{"formula": "tetragonal Ba2CuNbO6", "sg": "I4_1/amd", "case": "double counting: following, bands: pbesol, kelvin: 600", "xc": "PBEsol+DMFT at 600 K, paramagnetic", "paramagnet's gap by DMFT [eV]": 0.0, "mass enhancement by DMFT": 1.49, "electronic heat capacity coefficient γ by DMFT, per formula unit [mJ/(mol K²)]": 8.1, "paramagnet's largest lasting local moment along one axis by DMFT [μB]": 0.20, "largest instantaneous local moment along one axis by DMFT [μB]": 0.94}
{"formula": "cubic FeRu", "sg": "Pm-3m", "case": "ISPIN = 1", "xc": "r2SCAN", "formation energy [eV/atom]": 0.8}
{"formula": "Rb2CuVO4", "sg": "P21/c", "xc": "r2SCAN", "magnetic moment [μB/atom]": 0.0}
{"formula": "tetragonal RbMn2AsTe", "sg": "I4mm", "xc": "HSE06", "calculated band gap [eV]": 1.8}